Simulation summary

SevenNet-0 (machine-learned potential) run on IrCeSi₃ (I4mm) (remark: without LO-TO splitting) finished: ω_max(Γ) = 377 cm⁻¹
DFT (LDA) run on Zn₁₀PdCo (C2/m) finished: D(E) averaged from about 0.4 eV below to about 0.4 eV above EF = 0.323 states/eV per atom
mBEEF run on SrPt2Hg3 (P6/mmm), on the lattice of SrPt2Zn3 finished: D(E) averaged from about 0.2 eV below to about 0.2 eV above EF = 0.369 states/eV per atom
DFT-HSE06 run on La2OTeS (Ima2) (remark: doubtful: it includes the strain energy of another functional's geometry) finished: formation energy referenced to the Ibam phases of La₂OS₂ and La₂OTe₂ = 60.91 meV per atom
WC run on PbMgF₆ (Fm3̄m) finished: calculated minimum direct band gap = 3.079 eV
DFT-r2SCAN run on Si₄C₃Ge (I4̄2m), under uniaxial strain of +1.6% in the [001] direction finished: strain-induced change in total energy = 2.460 meV per atom, tension-positive uniaxial stress = 4.026 GPa
DFT-HSE06 run on SrZn2O3 (Immm) finished: V/N = 12.5 Å³/atom
DFT-HSE06 run on GaSb₃As₄ (P3̄m1), fixed GaAl₃As₄ cell finished: D(E) averaged from about 0.2 eV below to about 0.2 eV above EF = 0.314 states/eV per atom
DFT-r2SCAN run on AlLaLi₂O₄ (I4̄2m), (110) in-plane biaxial strain of +2.4% finished: min. optical phonon freq. at Γ (imag. as negative) = 160.2 cm⁻¹, mean high-frequency relative permittivity = 3.518, polarization-averaged long-wavelength refractive index = 1.875
DFT-HSE06 run on ZnPb₃STe₃ (R3m), fixed Pb₃CdSTe₃ cell (remark: doubtful: a control may not isolate what it is meant to, or may not be quite as described) finished: calculated bandgap = 0.70 eV
DFT-PBEsol run on SrHN (Cmcm) (remark: doubtful) finished: mean high-frequency relative permittivity = 4.529, polarization-averaged long-wavelength refractive index = 2.128
SevenNet-l3i5 (machine-learned potential) run on CdPt₃ (P4/mmm) finished: min. optical phonon freq. at Γ (imag. as negative) = 67.41 cm⁻¹
PET-OMat-S (machine-learned potential) run on Na2GeBr2Cl2 (Cmmm) finished: VRH shear modulus G = 8.82 GPa, Young's modulus (Voigt–Reuss–Hill average) = 22.34 GPa, ω_max(Γ) of the simulation cell = 200.1 cm⁻¹, Poisson's ratio (Hill) = 0.266, longitudinal acoustic velocity (polycrystalline average) = 3.064 km/s, polycrystalline shear wave velocity = 1.730 km/s
SevenNet-l3i5 (machine-learned potential) run on rhombohedral aluminum carbide, [11̄00]–[0001] shear strain: +1.12% finished: strain-induced change in total energy = 0.462 meV per atom, τ = 1.134 GPa
PET-OMAD-S (machine-learned potential) run on WGe₅C₆ (C222) finished: min. optical phonon freq. at Γ (imag. as negative) = 137.4 cm⁻¹
DFT-PBEsol run on CdAlSbS (R3m) finished: VRH shear modulus G = 23.49 GPa, Young's modulus (Voigt–Reuss–Hill average) = 61.66 GPa, C11 = 91.42 GPa, C12 = 37.16 GPa, C13 = 33.71 GPa
DFT-PBEsol run on AuMoZrHf (P4mm) finished: V/N = 18.5 Å³/atom
DD-RSH-CAM run on CsCl-type barium telluride, (001) in-plane biaxial strain of -1.5% finished: calculated minimum direct band gap = 1.648 eV
DFT-r2SCAN run on IrRuO₄ (Cmmm) finished: D(E) averaged from about 0.2 eV below to about 0.2 eV above EF = 0.438 states/eV per atom
DFT-r2SCAN run on LuSi₂TaO₈ (I4̄m2), fixed LaSi₂TaO₈ cell finished: calculated minimum direct band gap = 3.623 eV
MACE-MPA-0 (machine-learned potential) run on Ag2HgCl2Br2 (C2) finished: formation energy from the elements = -0.58 eV atom⁻¹
DFT-HSE06 run on Pb₅C₂Ge₃ (R3m), 4 GPa finished: calculated bandgap = 0.00 eV
DFT-PBEsol run on LiCa₂SrBa (P4/mmm) finished: ρλ figure of merit for basal-plane transport = 29.85 10⁻¹⁶ Ω m², ρ × λ parallel to the c axis = 23.76 10⁻¹⁶ Ω m², Poisson's ratio (Hill) = 0.289, longitudinal acoustic velocity (polycrystalline average) = 3.104 km/s, polycrystalline shear wave velocity = 1.692 km/s, Debye temperature (elastic) = 157.7 K
DFT (LDA) run on Al₂CS (I4̄2d) finished: V/N = 15.0 Å³/atom
DFT-PBEsol run on GaZr₂ (P6₃/mmc) finished: intrinsic resistivity at 300 K = 53.8 μΩ·cm
PET-OMat-S+D3(BJ) (machine-learned potential) run on Zn₄Hg₃CdSe₈ (P3m1) finished: incompressibility = 54 GPa
DFT-r2SCAN run on Zn2Cd2SSe2Te (Cm) (remark: doubtful) finished: hole eff. mass (directional harmonic avg.) = 0.298 mₑ
HSE06+D3(BJ) run on YHBr₂ (P6₃/mmc) finished: calculated bandgap = 4.54 eV
DFT-PBEsol run on Co₄AlTi₃ (Im3̄m) finished: formation energy from the elements = -0.49 eV atom⁻¹
DFT-r2SCAN run on Zn₄Ag₂Au₄SrBa (C2/m) finished: mass per unit volume = 9.632 g/cm^3, avg. NN distance rNN = 2.771 Å, lattice parameter a = 16.55 Å, lattice parameter b = 4.506 Å, lattice constant c = 7.796 Å, conventional-cell β = 117.9 °
DD-r²SCANH run on Zn₃CdSe₂Te₂ (Cm) finished: calculated minimum direct band gap = 1.824 eV
GFN1-xTB (tight binding) run on CGe₂Si₅ (I4̄2m) finished: V/N = 19.1 Å³/atom